{"formula": "Cu2 O1", "sg": "Pn-3m", "case": "Ni in an interstitial position (Ni_i)", "xc": "DFT-HSE06", "remark": "a lower state may be missing; a further charge may be stable; this method missed its lab check", "maximum stable charge state, q_max [e]": 1, "minimum stable charge q_min [e]": 0.00}
{"formula": "Mo substituting for S in an isolated 2H-MoS2 monolayer biaxially stretched by 2%", "xc": "rev-vdW-DF2", "remark": "not checked against measurements", "formation energy in the neutral charge state (chemical potentials from bcc Mo and α-S) [eV]": 5.49, "neutral-state formation energy at the Mo-rich chemical potential limit [eV]": 4.17, "neutral-state formation energy at the S-rich chemical potential limit [eV]": 8.13}
{"formula": "Si-terminated Mo3Si(110) with one Mo atom 4.1 Å below the surface replaced by C", "case": "optimized geometry has C off its nominal site", "xc": "RPBE on rescaled rev-vdW-DF2 geometries", "remark": "the same calculation in rev-vdW-DF2 missed its lab check on pure metals", "formation energy of substitutional C at the Mo site with respect to CH4(g) − 2 H2(g) and Mo(s) [eV]": 4.47}
{"formula": "In-Ga-Zn oxide (amorphous, 1:3:6 metal atomic ratio)", "case": "O atom (neighbours Zn at 2.01 Å (which has 4 O), Zn at 2.08 Å (5 O), Zn at 2.11 Å (4 O), In at 2.23 Å (6 O)), quenched sample no. 2, free of defects, convolved with a 1 eV broadening function, energies calibrated on the observed peak of ZnO", "xc": "r2SCAN with half a core hole", "remark": "not checked against measurements; a learned potential made the glass", "O K-edge XANES peak height (absolute cross section, peak 1 of 2) [Mb]": 1.17, "absolute height of the 2nd of 2 peaks in the oxygen K-edge absorption spectrum [Mb]": 0.94}
{"formula": "gas-phase ion-pair formation e⁻ + CuCp(py) → CuCp⁻ + pyridine⁺ + e⁻", "case": "py: pyridine", "xc": "B2GP-PLYP-D3(BJ)//ωB97X-D3(BJ)", "remark": "not checked against measurements; a structure keeps a stray imaginary mode", "thermochemical threshold Eth(0 K) [eV]": 10.06}
{"formula": "low-density non-crystalline InGaZnO4 (mass density 5.53 g/cm³)", "case": "Zn atom (bonded to 4 O at 1.89 to 2.10 Å), pristine structure from quench run 8", "xc": "DFT-r2SCAN", "remark": "such values missed their lab check; a learned potential made the glass", "⁶⁷Zn quadrupolar coupling constant C_Q [MHz]": 19.6, "quadrupolar asymmetry parameter ηQ": 0.55}
{"formula": "Al1 Ru1", "sg": "Pm-3m", "case": "vacancy-assisted Ni migration, Ru-site substitutional–vacancy pair, vacancy also on the Ru site", "xc": "PBEsol on r2SCAN geometries", "remark": "not checked against measurements; activation energies built on it missed their lab check", "3D migration barrier [eV]": 2.46, "highest saddle-point energy for solute jumps, relative to the most stable solute–vacancy pair [eV]": 2.18}
{"formula": "an extra Sb atom in organosilicate glass (SiCOH) with two methyl groups to three Si", "case": "mean over cells' lowest sites", "xc": "DD-PBE0 on r2SCAN geometries", "remark": "not checked against measurements; the glass is a bond-switching model", "trap level Et − Ev (2+/+) [eV]": 2.59, "trap level Et − Ev (+/0) [eV]": 4.86, "trap level Et − Ev (0/-) [eV]": 7.20}
{"formula": "Al7 In1 N8", "sg": "Cm", "case": "W substituting for In (W_In), alloy with an ordered atomic arrangement", "xc": "DFT-HSE06", "maximum stable charge state, q_max [e]": 3, "minimum stable charge q_min [e]": -1}
{"formula": "Ru", "sg": "P63/mmc", "case": "freestanding (0001) thin film (t = 1.71 nm), 8 atomic layers thick, top surface covered by an ordered hydrogen overlayer at 7.9 atoms nm⁻², T = 300 K, current ∥ [1-100]", "xc": "RPBE on rescaled r2SCAN geometries", "remark": "not checked against measurements", "ballistic Landauer conductance per unit width at μ − EF = -0.2 eV [G₀/nm]": 30.6, "ballistic Landauer conductance per unit width at μ − EF = -0.1 eV [G₀/nm]": 30.7, "ballistic Landauer conductance per unit width at μ − EF = +0.1 eV [G₀/nm]": 31.0, "ballistic Landauer conductance per unit width at μ − EF = +0.2 eV [G₀/nm]": 33.1}
{"formula": "GaAs (F-43m) with Sn on 3.7% of the Ga sites (8.1×10²⁰ cm⁻³)", "case": "periodic array of neutral dopants, at the undoped r2SCAN lattice, no spin-orbit coupling", "xc": "DFT-r2SCAN", "remark": "not checked against measurements; the sampled k-points may miss some valleys", "Fermi energy measured from the bottom of the conduction band [eV]": 0.772}
{"formula": "isolated P⁰–Lu⁰ atom pair", "case": "energies in the center-of-mass system, collision at zero impact parameter, lowest state found", "xc": "scalar-relativistic MP2", "remark": "not checked against measurements", "classical turning point at 1 eV [Å]": 1.785, "classical turning point at 3 eV [Å]": 1.710, "classical turning point at 10 eV [Å]": 1.540, "classical turning point at 30 eV [Å]": 1.300, "classical turning point at 100 eV [Å]": 1.038, "classical turning point at 300 eV [Å]": 0.798}
{"formula": "hafnon (HfSiO4)", "case": "C in an interstitial position (C_i)", "xc": "r2SCAN with HSE06 band edges", "remark": "a lower state may be missing", "maximum stable charge state, q_max [e]": 4, "minimum stable charge q_min [e]": -2}
{"formula": "monolayer MoSe2 with an adsorbed Ru_6 cluster", "case": "non-reacted adsorption configuration", "xc": "HSE06+D3(BJ)//r2SCAN+rVV10", "remark": "the same calculation in r2SCAN+rVV10 missed its lab check; the program warned about an electronic state; its magnetic state differs between methods", "energy of the heaped or upright form less the flat-lying form [eV]": -2.33}
{"formula": "HfCl4 adsorbed on α-cristobalite SiO2(101) with 4.9 F per nm²", "case": "not dissociated, surface concentration 0.61E14 cm-2", "xc": "RPBE-D3//r2SCAN+rVV10", "remark": "not checked against measurements", "adsorption energy (negative if bound) [eV]": -0.30}
{"formula": "amorphous In-Ga oxide (In:Ga = 3:1)", "case": "O atom (neighbours Ga at 1.84 Å (which has 4 O), In at 2.09 Å (6 O), In at 2.13 Å (5 O); 2.52 Å from the defect) at an O vacancy holding one H (charge +1; as H on metal; the missing O was bonded to 1 In and 2 Ga; nearest metals Ga at 1.7 Å, In at 2.2 Å, Ga at 2.4 Å, Ga at 2.7 Å and Ga at 3.5 Å)", "xc": "DFT-r2SCAN", "remark": "such values missed their lab check; a learned potential made the glass", "¹⁷O quadrupole coupling constant (C_Q) [MHz]": 4.89, "quadrupolar asymmetry parameter ηQ": 0.41}
{"formula": "Mg1 Ru2 Sc3", "sg": "P4/mmm", "xc": "DFT-r2SCAN", "remark": "not checked against measurements", "ρ₀λ product along a (constant mean free path approximation) [×10⁻¹⁶ Ω m²]": 12.8, "ρλ along the c axis at constant λ [×10⁻¹⁶ Ω m²]": 11.3, "(ρ₀λ)_avg, average over transport directions, constant mean free path [×10⁻¹⁶ Ω m²]": 12.3}
{"formula": "gaseous Ni(EtCp)2", "case": "10 Pa in N2 carrier gas at 100 Pa", "xc": "unimolecular rate theory on ωB97M-V//PBE0-D3(BJ)", "remark": "this method missed its lab check on main-group rates", "lg(k_upper / s⁻¹) at 100 °C, one-step unimolecular decomposition, sum over channels": -19.9, "lg(k_upper / s⁻¹) at 200 °C, one-step unimolecular decomposition, sum over channels": -12.8, "lg(k_upper / s⁻¹) at 300 °C, one-step unimolecular decomposition, sum over channels": -8.1, "lg(k_upper / s⁻¹) at 400 °C, one-step unimolecular decomposition, sum over channels": -4.6, "temperature where the upper bound to the summed rate of one-step unimolecular decomposition pathways equals 0.01 s⁻¹ [°C]": 490}
{"formula": "the gas-phase dissociation AlMe(NHtBu) → Al(NHtBu) + CH3", "xc": "B2GP-PLYP-D3(BJ)//ωB97X-D3(BJ)", "remark": "not checked against measurements", "D_0 [eV]": 1.65}
{"formula": "C54-TiSi2(111) slab with one P atom substituted at the Ti site 1.0 Å below its Si-terminated surface", "case": "lattice constants ordered a < b < c, phosphorus displaced from the site upon relaxation", "xc": "r2SCAN+rVV10 on rescaled rev-vdW-DF2 geometries", "remark": "the same calculation in rev-vdW-DF2 missed its lab check on pure metals; the clean surface is partly reconstructed; metastable, as the impurity lies lower away from the site", "formation energy of substitutional P at the Ti site relative to PH3(g) − 3/2 H2(g) and Ti(s) [eV]": 2.05, "energy change on moving the impurity to this site from an equivalent site 4.7 Å below the surface [eV]": -2.16}
{"formula": "reaction Zn(C2H5)(acac)* → Zn(acac)* + C2H5* on Rh(111)", "case": "acac: acetylacetonate", "xc": "RPBE//rev-vdW-DF2", "remark": "the reactant is unbound in this method, so this means little", "reaction barrier measured from the adsorbed reactant [eV]": 0.02}
{"formula": "amorphous form of Ga2O3", "case": "O atom (bonded to 3 Ga at 1.81 to 1.90 Å) (the lower in coupling of 2 such), pristine structure from quench run 1", "xc": "LAK on r2SCAN geometries", "remark": "such values missed their lab check; a learned potential made the glass", "¹⁷O quadrupole coupling constant (C_Q) [MHz]": 4.90}
{"formula": "In-Ga-Zn oxide (amorphous, 5:1:3 metal atomic ratio)", "case": "O atom (bonded to 2 In and 1 Zn at 1.90 to 2.14 Å), pristine structure from quench run 4", "xc": "r2SCAN with semicore states", "remark": "such values missed their lab check; a learned potential made the glass", "¹⁷O quadrupole coupling constant (C_Q) [MHz]": 4.43}
{"formula": "Σ7 (21-30) twin boundary in WC-type TaN", "xc": "DFT-r2SCAN", "remark": "not checked against measurements; a lower structure may exist", "work of separation, W_sep [J/m^2]": 4.87}